- an O vacancy with added 2 F near the interface of amorphous HfO2 on amorphous In3GaZn2O8, 0.5 Å into the amorphous In3GaZn2O8 from interface 1: r2SCAN meta-GGA (remark: one site in one model; shallow levels aren't counted) stable charge across the gap of amorphous In3GaZn2O8 0.00 e
- near-interfacial H_i defect in an a-Al₂O₃/a-In₃GaZn₂O₈ stack, 2.5 Å into the amorphous In3GaZn2O8 from interface 1, bonded to 1 O at charge +1, bonded to 1 O at charge -1: HISS (remark: one site in one model; shallow levels aren't counted) stable charge across the gap of amorphous In3GaZn2O8 1 e